Simulation summary

Crystal, Space group, Case, Functional, Indium-115 quadrupole coupling constant eQV_zz/h [MHz], Voronoi spin population of the atom [electrons]
InGaZnO4, P2/m, "zinc divacancy (V_Zn–V_Zn), Ga and Zn ordered in rows, charge -1, spin 1/2, about C1 symmetry, nucleus: In with 6 O at 2.08 to 2.27 Å, 4.67 Å from the atom with the most spin", DD-PBE0 on HSE06 geometries, 242, 0.000